First-principles data

K2HgSnTe4 (space group #121)
functional: Boltzmann equation in r²SCAN+rVV10
coherence fraction κC/(κP + κC) at room temperature in vdW-corrected r2SCAN: 10.15 %
ratio of maximum to minimum directional lattice thermal conductivity at room temperature from the Boltzmann transport equation with the r2SCAN functional: 2.01
minimum over directions of the lattice thermal conductivity κl at room temperature from r2SCAN Boltzmann transport: 0.55 W/m-K
mean relative phonon linewidth at room temperature (dispersion-corrected r2SCAN): 4.5 %
average κL at room temperature (BTE, r2SCAN): 0.74 W/m-K

KNa2P (space group #59)
functional: HSEsol
calculated min. direct gap: 0.89 eV
theoretical density: 1.76 g/cm³
formation energy with respect to competing phases: 24 meV per atom

ordered HfSe0.5S2.5 (space group #6)
functional: r²SCAN+rVV10
incompressibility: 43 GPa

Mn3GaVSe8 (space group R3m)
functional: r2SCAN meta-GGA
cutoff MFP giving half of the total lattice thermal conductivity at room temperature by the BTE with the r2SCAN meta-GGA: 49.6 nm
4ph scattering rate Γ_4ph normalised by the total rate for heat-carrying modes at room temperature (BTE with r2SCAN force constants): 4.6 %